formula	system	theory	mean Ge-Se bond length [Å]	mean Ge-O bond length [Å]	mean Ge-N bond length [Å]	shortest intermolecular H-H contact [Å]	shortest intermolecular Se-H contact [Å]	shortest intermolecular C-H contact [Å]
solid C12H28GeN2O2Se (SMILES CC1(C)C[N+](C)(C)[Ge-]2([Se-])([O]1)[O]C(C)(C)C[N+]2(C)C)	molecular crystal, space group P21/c, 4 formula units per primitive cell	rev-vdW-DF2	2.276	1.840	2.182	2.20	2.82	2.95